DFT results

- SrYAuSe3 in P21/m, (010) surface, 8.2 Å film: HSE12 calculated minimum direct band gap 3.220 eV